Simulation summary

r2SCAN-L predicts that ScPtCo4 (space group F-43m) has a magnetic moment of 1.1 Bohr magnetons per atom.